r2SCAN ΔSCF on r2SCAN+rVV10 geometries gives a Cl atom (bonded to Zr, and to Ti of the surface; one of 3 alike) of intact adsorbed ZrCl4 on clean anatase TiO2(101) (θ = 0.86 nm⁻²) (remark: its lab check passed, but had no case like this) a BE(Cl 2p3/2) relative to E_vac of the surface prior to adsorption (single-line experimental calibration) of 203.78 eV.
rev-vdW-DF2 predicts that an ordered monolayer of the phosphonic acid C18H39O3P (R-PO(OH)2 → RPO3* + H2, R = octadecyl) on pristine Ru(0001) (coverage 3.97 molecules nm⁻², 1 per surface cell) has a number of gauche defects in the tails of 0 per cell, an avg. no. of bonds to substrate of 3 per molecule and a mean bonding distance between oxygen in the molecule and ruthenium in the surface of 2.05 Å.
r²SCAN gives N at a vacancy of Cu near Cu on Al's site in trigonal Cu2Al3 [#164] (replacing one 1a Al atom) (remark: may depend on the cell's size) a distance of the N defect from the nearest ideal Cu lattice position of 1.05 Å.
rev-vdW-DF2 gives HCHO(ads) → CH2(ads) + O(ads) on Rh(111) at a Cl precoverage of 6.0 nm⁻² (surface cell area 1.01 nm²) (remark: this method missed its lab check on clean surfaces' barriers) an activation energy (E_a) relative to the adsorbed reactant state of 1.30 eV, a reverse activation barrier from the separately adsorbed products of 1.15 eV, a transition-state energy referenced to the vapour-phase reactant of 0.66 eV and a coverage-induced shift of the transition-state energy from its clean-surface value, both relative to the gas phase of 0.69 eV.
optB88-vdW//rev-vdW-DF2 gives the surface reaction MoF6_ads → MoF5_ads + F_ads on Mo(110) with 10.7 × 10¹⁴ cm⁻² of preadsorbed CO (surface cell area 1.12 nm²) (remark: the same calculation in rev-vdW-DF2 missed its lab check on clean surfaces' barriers) an activation energy (E_a) relative to the adsorbed reactant state of 0.29 eV.
r²SCAN gives a Zn atom (bonded to 4 O; 2.46 Å from the defect) at interstitial H (charge +1; as a hydroxyl; nearest metals Zn at 2.4 Å, Zn at 2.4 Å, Zn at 2.5 Å, Zn at 2.6 Å and In at 2.6 Å) in amorphous In-Zn-O with In:Zn = 1:2 (remark: such values missed their lab check; a learned potential made the glass) a ⁶⁷Zn C_Q of -21.3 MHz and a η_Q of 0.67.
DD-PBE0 on HSE06 geometries gives a defect pair of B on the Al site and Ge on the Al site in AlN (charge 0, spin 1/2, about C1 symmetry, nucleus: Al with 4 N at 1.85 to 1.90 Å, 3.24 Å from the atom with the most spin) (remark: this charge is never the stable one) a ²⁷Al C_Q of 2.11 MHz and a net unpaired spin inside the atomic Voronoi polyhedron of 0.020 electrons.
harmonic transition-state theory on RPBE//rev-vdW-DF2 gives the reaction Ti(N(CH3)2)3(Cp)* → Ti(cyclo[CCHCHCHCH])(N(CH3)2)3* + H* on Si-terminated C54-TiSi2(111) precovered with 3.3 N(CH3)2 per nm² (surface cell area 1.82 nm²) (remark: the barrier may be far too high, as the top wasn't joined to the reactant; no saddle, as the path falls straight to the products; may be too fast, as any rise to the separated fragments isn't counted) a common logarithm of the reaction probability per surface collision from the gas phase at 300 °C, layer blocking not included of -30.8.
rev-vdW-DF2 predicts that the band of the antisymmetric C-H stretch of CH3 bonded to Si (6 modes per cell) at the reacting site before the step O-SiMe3* + MoO2Cl2 → O-MoO2Cl* + SiMe3Cl (earlier: SiMe3(NMe2) binds at O-H and loses NMe2 as HNMe2) on (101) surface of α-cristobalite SiO2 with 4.9 Q³ silanols/nm² (cell area 1.6 nm²) (remark: such values missed their lab check in r2SCAN+rVV10) has a mean harmonic wavenumber weighted by IR intensity of 3010 cm-1.
LAK on r2SCAN geometries gives ZnTe (F-43m) with I on 3.12% of the Te sites (5.6×10²⁰ cm⁻³) (periodic array of neutral dopants, at the undoped r2SCAN+rVV10 lattice, no spin-orbit coupling) (remark: not checked against measurements) a penetration of the Fermi level into the rigid conduction band of the undoped host filled with as many electrons of 0.483 eV and a DOS at the Fermi level in the rigid-band approximation (undoped host, same electron density) of 4.2e+21 per eV per cm³.
r²SCAN predicts that a Zn atom (with a share of the trapped electrons; neighbours O at 1.95, 2.04 and 2.11 Å; nearest metal In at 2.71 Å; 4.38 Å from the defect) at an O vacancy holding one H (charge -1; as H on metal; the missing O was bonded to 2 In and 1 Ga; nearest metals Ga at 2.0 Å, In at 2.4 Å, In at 2.4 Å, Zn at 3.1 Å and Ga at 3.1 Å) in amorphous InGaZnO_x (In/Ga/Zn molar ratio 2/1/3) (remark: not checked against measurements; a learned potential made the glass; it may ionize in a larger cell; metals trap two of the electrons, and in HSE06 such forms are almost never as stable as charge +1; includes a lasting rearrangement of the glass; without the cell's charged background, about 0.2 eV higher per unit of positive charge; with the core hole its sign may differ) has an initial-state Zn 1s binding energy relative to the average for zinc in the defect-free film of 0.91 eV and a Zn 1s BE shift (initial state only, same atom, defective minus pristine) of 0.77 eV.
HSE06 gives a defect pair of Na on the Sr site and Sc on the Ti site in tetragonal SrTiO3 [#140] (charge -1, spin 1/2, about C1 symmetry, nucleus: O with 2 Ti at 1.90 to 2.08 Å and 2 Sr at 2.64 to 2.67 Å, 2.6 Å from the atom with the most spin) (remark: this charge is never the stable one; some of the distortion may be the host's own) an isotropic ¹⁷O hyperfine constant A_iso of -16.5 MHz, a ¹⁷O anisotropic hfi parameter (A∥ − a)/2 of -18.5 MHz, a ¹⁷O quadrupole coupling constant of -2.21 MHz, a quadrupolar asymmetry parameter η_Q of 0.71, a net unpaired spin inside the atomic Voronoi polyhedron of 0.110 electrons and an atomic s spin population ρ_s (PAW sphere) of 0.003 electrons.